Computed values

Calculations on neutral O_i in La3Au2Ag3 (P-62m) (24-atom cell, from the pure elements) with DFT (PBEsol) yield a formation energy E_f of -4.3 eV.

Calculations on neutral V_Ti in TiCoAl4 (Amm2) (36-atom cell) with DFT (r2SCAN) yield a mean radial displacement of the defect's first coordination shell (positive outward) of -0.056 Å and a greatest distance moved by any host atom of 0.280 Å.

Calculations on Ag_W in scheelite-type barium tungstate (1 in 4) with DFT (r2SCAN) yield a total spin moment per cell of 3 μ_B and a highest spin magnetic moment among all atomic sites of 0.754 μ_B.

Calculations on a (100) slab of Rb2PdH4 (P42/mnm) (5.8 Å film) with r2SCAN+D3(BJ) yield an E_vac − E_VBM of 4.5 eV.

With DFT (r2SCAN), we obtain for Bi_Pb in Ra2PbTeO6 (Fm-3m) (1 in 4) (remark: doubtful) a substitution energy E_sub of 1.3 eV.

Calculations on In7NiSe8 (P3m1) (close pair) with rVV10 (remark: doubtful: the reference from which the result counts may be unsound) yield a pair interaction energy (negative = attractive) of 0.481 eV.

With hybrid DFT (HSE06), we obtain for a (11-20)-oriented film of nickel trifluoride (NiF3) (about 10 Å thick, with Cl for the outermost F) an E_vac − E_VBM of 7.8 eV.

Calculations on CoPtSn8 (C222) with DFT (r2SCAN) (remark: doubtful) yield a mixing energy relative to PtSn4 and CoSn4 in the Ccce structure of 6.462 meV atom⁻¹.

Calculations on neutral V_Te (site 2 of 5) in CdZn4Te5 (Cm) (30-atom cell) with evGW0@r2SCAN yield a calculated largest energy gap near the Fermi level of 2.662 eV and a calculated electronic gap between occupied and empty levels of 2.662 eV.

With DD-r2SCANH, we obtain for InSnI3 (R-3) a calculated largest energy gap near the Fermi level of 2.319 eV and a calculated electronic gap between occupied and empty levels of 2.319 eV.

With DFT (PBEsol), we obtain for Ag3Cu2 (R-3m) (remark: without LO-TO splitting) a top zone-centre optical mode of 239 cm^-1.

With r2SCAN+SOC, we obtain for Nb_Ti (site 2 of 2) in Ti2MoAl5 (P4/mmm) (1 in 8) a density of states within about 0.4 eV of the Fermi energy of 0.602 states/eV per atom.

With r2SCAN+D3(BJ), we obtain for vanadium at the niobium position in NbAu2 (P6/mmm) (1 in 9) a density of states within about 0.4 eV of the Fermi energy of 0.390 states/eV per atom, a spin polarization around the Fermi energy of 17.15 % and a highest spin magnetic moment among all atomic sites of 2.230 μ_B.

Calculations on neutral F_i in Sn6GeSi5 (Pm) (24-atom cell) with optB88-vdW yield a density of states within about 0.4 eV of the Fermi energy of 0.195 states/eV per atom.

With hybrid DFT (HSE06), we obtain for the (110) surface of Rh4PdAl5 (P4/mmm) (4.2 Å film) a calculated electronic band gap of 0.0 eV.

Calculations on a (100) slab of Sr2Ti2As2OF2 (I4/mmm) (4.0 Å film) with DFT (LDA) yield an electron work function of 3.2 eV.